Calculated properties

Mg2SSe [P3m1, No. 156] | LDA (remark: without LO-TO splitting) | highest-frequency Γ mode without LO–TO splitting: 340 1/cm
Ga3InSe3Te [P3m1, No. 156] | PBE0@PBE | calculated Eg^dir: 1.664 eV
Ba3Y2S6 [I4/mmm] | PBEsol (remark: without LO-TO splitting) | highest-frequency Γ mode without LO–TO splitting: 371 1/cm
Co5InSr [R-3m, No. 166] | PBE | lattice constant a: 5.031 Å | unit-cell edge length c: 30.04 Å